{"formula": "Sc3RhO6", "sg": "R-3, No. 148", "xc": "DD-r²SCANH with spin-orbit coupling", "computed bandgap [eV]": 4.38}
{"formula": "Li4NCl", "sg": "R-3m, No. 166", "xc": "HSE06 hybrid DFT", "computed bandgap [eV]": 2.84}
{"formula": "ScZr3N4", "sg": "Pm-3m, No. 221", "xc": "DFT (PBEsol)", "computed bandgap [eV]": 0.00}
{"formula": "HgCdTeSe", "sg": "R3m", "xc": "r²SCAN+rVV10", "computed bandgap [eV]": 0.00}
{"formula": "ZnInON", "sg": "Pca2_1, No. 29", "xc": "HSE06 hybrid DFT", "computed bandgap [eV]": 1.36}
{"formula": "iron ditelluride (FeTe2)", "sg": "Pnnm, No. 58", "xc": "LAK", "computed bandgap [eV]": 0.00, "experiment": "FeTe2 (marcasite, Pnnm): band gap = 0.92 eV (polycrystal, thermal gap, from data above 600 K)"}
{"formula": "La2ReO5", "sg": "I4/m, No. 87", "xc": "DD-r²SCANH with spin-orbit coupling", "computed bandgap [eV]": 2.57}
{"formula": "Sn4(CO3)I6·H2O", "sg": "P21/m", "xc": "r²SCAN+rVV10", "computed bandgap [eV]": 2.27}
{"formula": "Ca2AgSbO6", "sg": "P21/m", "xc": "HSE06 hybrid DFT", "computed bandgap [eV]": 1.75}
{"formula": "monoclinic aluminium niobate", "xc": "DD-r²SCANH with spin-orbit coupling", "computed bandgap [eV]": 6.26}
{"formula": "Bi7SnRu16O48", "sg": "Cm, No. 8", "xc": "r2SCAN meta-GGA", "computed bandgap [eV]": 0.00}
{"formula": "AgCdAlTe3", "sg": "Cm, No. 8", "xc": "HSE06 hybrid DFT", "computed bandgap [eV]": 1.29}
{"formula": "tetragonal potassium azide", "xc": "HSE06 hybrid DFT", "computed bandgap [eV]": 5.53}
{"formula": "NiAuIn2", "sg": "Fm-3m, No. 225", "xc": "r2SCAN meta-GGA", "computed bandgap [eV]": 0.00}
{"formula": "YCu3Te3", "sg": "R-3, No. 148", "xc": "HSE06 hybrid DFT", "computed bandgap [eV]": 1.25, "experiment": "YCu3Te3 (trigonal, P-3): band gap = 0.72 eV (thermal gap from conductivity)"}
{"formula": "Zn4O(AsO4)2", "sg": "P21/c", "xc": "HSE06 hybrid DFT", "computed bandgap [eV]": 3.80}